Q: What does MACE-MPA-0 (machine-learned potential) give for BaFeRhP2 in I-4m2?
A: The elastic constant C44 is 34.17 GPa, the Poisson's ratio (Hill average) is 0.278, the longitudinal speed of sound in a polycrystal is 4.597 km/s, the transverse speed of sound in a polycrystal is 2.551 km/s and the elastic Debye temperature is 315.4 K.

Task: estimate the MACE-MPA-0 (machine-learned potential) result for D022 WNi3.
Answer: elastic constant C44 141.9 GPa, Poisson's ratio (Hill average) 0.313, longitudinal speed of sound in a polycrystal 5.665 km/s, transverse speed of sound in a polycrystal 2.956 km/s and elastic Debye temperature 429.5 K

Task: estimate the GGA-PBEsol result for bromellite (beryllium monoxide).
Answer: elastic constant C44 136.8 GPa, Poisson's ratio (Hill average) 0.213, longitudinal speed of sound in a polycrystal 11.84 km/s, transverse speed of sound in a polycrystal 7.149 km/s and elastic Debye temperature 1237 K
When it is measured, the C44 is 153 GPa (bromellite), the Poisson's ratio is 0.26 (hexagonal, ceramic, 99.5% pure), the longitudinal speed of sound is 12.15 km/s (298 K), the transverse speed of sound is 7.03 km/s (ceramic, Thermalox grade, sample density 2.84 g/cm3) and the Debye temperature is 1173 K (approximate).

Task: estimate the PET-OMat-S (machine-learned potential) result for Zr2IrCo3 in R-3m.
Answer: elastic constant C44 86.78 GPa, Poisson's ratio (Hill average) 0.301, longitudinal speed of sound in a polycrystal 5.261 km/s, transverse speed of sound in a polycrystal 2.808 km/s and elastic Debye temperature 382.5 K

Q: What does GFN1-xTB (tight binding) give for Ga4Al2P3As3 in P-4m2?
A: The elastic constant C44 is 37.69 GPa, the Poisson's ratio (Hill average) is 0.263, the Vickers hardness (empirical estimate) is 4.764 GPa, the longitudinal speed of sound in a polycrystal is 4.954 km/s, the transverse speed of sound in a polycrystal is 2.811 km/s and the elastic Debye temperature is 329.4 K.

Q: What does SevenNet-0 (machine-learned potential) give for In3Ga2As2Sb3 in R3m?
A: The elastic constant C44 is 13.95 GPa, the Poisson's ratio (Hill average) is 0.339, the Vickers hardness (empirical estimate) is 2.192 GPa, the longitudinal speed of sound in a polycrystal is 3.346 km/s, the transverse speed of sound in a polycrystal is 1.651 km/s and the elastic Debye temperature is 175.4 K.

Task: estimate the PET-MAD-S 1.6 (machine-learned potential) result for GaAl2BSb4 in P3m1.
Answer: elastic constant C44 28.90 GPa, Poisson's ratio (Hill average) 0.251, Vickers hardness (empirical estimate) 5.135 GPa, longitudinal speed of sound in a polycrystal 4.580 km/s, transverse speed of sound in a polycrystal 2.639 km/s and elastic Debye temperature 292.9 K

Q: What does MACE-MPA-0 (machine-learned potential) give for ZrMo5Ge2 in P-4m2?
A: The elastic constant C44 is 72.17 GPa, the Poisson's ratio (Hill average) is 0.329, the longitudinal speed of sound in a polycrystal is 6.221 km/s, the transverse speed of sound in a polycrystal is 3.142 km/s and the elastic Debye temperature is 415.3 K.

Q: What does PET-OMAD-S (machine-learned potential) give for GaAl2PSb2 in P3m1?
A: The elastic constant C44 is 25.91 GPa, the Poisson's ratio (Hill average) is 0.281, the Vickers hardness (empirical estimate) is 4.324 GPa, the longitudinal speed of sound in a polycrystal is 4.713 km/s, the transverse speed of sound in a polycrystal is 2.599 km/s and the elastic Debye temperature is 291.1 K.

Q: What does PET-OMat-S (machine-learned potential) give for SrAg4P2 in R-3m?
A: The elastic constant C44 is 21.29 GPa, the Poisson's ratio (Hill average) is 0.352, the longitudinal speed of sound in a polycrystal is 3.734 km/s, the transverse speed of sound in a polycrystal is 1.782 km/s and the elastic Debye temperature is 219.3 K.

Task: estimate the PET-OMat-S (machine-learned potential) result for VMnF6 in R-3 (remark: not the ground state).
Answer: elastic constant C44 7.91 GPa, Poisson's ratio (Hill average) 0.149, longitudinal speed of sound in a polycrystal 2.912 km/s, transverse speed of sound in a polycrystal 1.870 km/s and elastic Debye temperature 248.4 K

Q: What does PET-OMat-S (machine-learned potential) give for Fe4Ga3 in I4/mmm?
A: The elastic constant C44 is 78.35 GPa, the Poisson's ratio (Hill average) is 0.313, the longitudinal speed of sound in a polycrystal is 4.751 km/s, the transverse speed of sound in a polycrystal is 2.480 km/s and the elastic Debye temperature is 351.6 K.

Task: estimate the PET-OMat-S (machine-learned potential) result for Zn3InAlS6 in R3.
Answer: elastic constant C44 22.97 GPa, highest zone-centre vibration of the computed cell 423.8 cm⁻¹, Poisson's ratio (Hill average) 0.256, longitudinal speed of sound in a polycrystal 4.596 km/s, transverse speed of sound in a polycrystal 2.633 km/s and elastic Debye temperature 310.1 K

Q: What does GGA-PBEsol give for InAg2Sb in R-3m?
A: The elastic constant C44 is 7.00 GPa, the shear modulus (Hill average) is 7.02 GPa, the Young's modulus (Hill average) is 20.38 GPa, the Poisson's ratio (Hill average) is 0.452, the longitudinal speed of sound in a polycrystal is 3.057 km/s and the transverse speed of sound in a polycrystal is 0.906 km/s.

Task: estimate the PET-OMAD-S (machine-learned potential) result for Ca2AgAl7 in P4mm.
Answer: elastic constant C44 33.48 GPa, Poisson's ratio (Hill average) 0.281, longitudinal speed of sound in a polycrystal 5.752 km/s, transverse speed of sound in a polycrystal 3.173 km/s and elastic Debye temperature 385.6 K

Task: estimate the SevenNet-l3i5 (machine-learned potential) result for BaPd2Al in P6_3/mmc.
Answer: elastic constant C44 11.21 GPa, Poisson's ratio (Hill average) 0.376, longitudinal speed of sound in a polycrystal 3.507 km/s, transverse speed of sound in a polycrystal 1.566 km/s and elastic Debye temperature 181.2 K

Task: estimate the PET-OMat-S (machine-learned potential) result for PdAuIn2 in P4/mmm.
Answer: elastic constant C44 9.49 GPa, Poisson's ratio (Hill average) 0.452, longitudinal speed of sound in a polycrystal 3.077 km/s, transverse speed of sound in a polycrystal 0.909 km/s and elastic Debye temperature 114.6 K

Task: estimate the GGA-PBEsol result for Cd3Mn2SeTe4 in I-4m2 (remark: not the ground state).
Answer: elastic constant C44 17.88 GPa, largest spin moment on one atom 4.354 μB, Poisson's ratio (Hill average) 0.367, longitudinal speed of sound in a polycrystal 3.348 km/s, transverse speed of sound in a polycrystal 1.534 km/s and elastic Debye temperature 163.4 K

Q: What does SevenNet-l3i5 (machine-learned potential) give for HfZrSi2As2 in P4mm?
A: The elastic constant C44 is 70.51 GPa, the Poisson's ratio (Hill average) is 0.269, the longitudinal speed of sound in a polycrystal is 5.448 km/s, the transverse speed of sound in a polycrystal is 3.061 km/s and the elastic Debye temperature is 388.0 K.

Q: What does optB88-vdW give for ordered Ga0.5In0.5S in R-3m?
A: The elastic constant C44 is 19.16 GPa, the Poisson's ratio (Hill average) is 0.336, the longitudinal speed of sound in a polycrystal is 4.109 km/s, the transverse speed of sound in a polycrystal is 2.042 km/s and the elastic Debye temperature is 245.1 K.

Task: estimate the r²SCAN result for Ca3NF3 in Pm-3m.
Answer: elastic constant C44 47.47 GPa, Poisson's ratio (Hill average) 0.218, longitudinal speed of sound in a polycrystal 7.414 km/s, transverse speed of sound in a polycrystal 4.453 km/s and elastic Debye temperature 585.4 K

Q: What does SevenNet-0 (machine-learned potential) give for ZrNiAgAl in P-6m2?
A: The elastic constant C44 is 34.25 GPa, the Poisson's ratio (Hill average) is 0.401, the longitudinal speed of sound in a polycrystal is 5.071 km/s, the transverse speed of sound in a polycrystal is 2.064 km/s and the elastic Debye temperature is 271.4 K.

Task: estimate the PET-OMat-S (machine-learned potential) result for TaTiHf4Si4 in P4/m.
Answer: elastic constant C44 121.9 GPa, highest zone-centre vibration of the computed cell 438.8 cm⁻¹, Poisson's ratio (Hill average) 0.241, longitudinal speed of sound in a polycrystal 5.341 km/s, transverse speed of sound in a polycrystal 3.120 km/s and elastic Debye temperature 398.6 K

Q: What does PET-OMAD-S (machine-learned potential) give for hafnium(III) nitride in P6_3/mmc?
A: The elastic constant C44 is 139.2 GPa, the Poisson's ratio (Hill average) is 0.245, the longitudinal speed of sound in a polycrystal is 5.663 km/s, the transverse speed of sound in a polycrystal is 3.291 km/s and the elastic Debye temperature is 483.9 K.
Experiment gives HfN (B1, Fm-3m) a Debye temperature of 421 K (calorimetric, computed per mole of metal atoms, not per mole of all atoms, low-temperature specific heat). Experiment gives HfN (cubic, Fm-3m) a Poisson's ratio of 0.25.